First-principles data

ZnBeGeSiN4 in Pmc21; HSEsol; enthalpy of formation -0.8 eV per atom
GaBAs2 in Pna21, (100) face; r²SCAN; surface energy γ 0.8 J/m²
Pa3Zr2N5 in R-3m; r²SCAN; modulus of rigidity (G) 111 GPa; E 288 GPa
MgNiIr5CdB2 in Cmmm; r²SCAN; cell volume per atom 13 A^3/atom
Cu2Mg22MnO28 in C2/m; r2SCAN+U; crystal density 3.76 g/cm³; formation energy ΔEcp relative to the most competing phases 34 meV per atom
Sr2Y3Pd9P7 in P-6, (10-10) face; r2SCAN+rVV10; surface energy γ 1.4 J/m²
ScNiAl in Cmcm, (110) face, spin-unpolarized; r²SCAN; surface energy γ 1.8 J/m²
HfSn4O10 in Cmmm, (100) face; r²SCAN; valence band maximum below the vacuum level 7.6 eV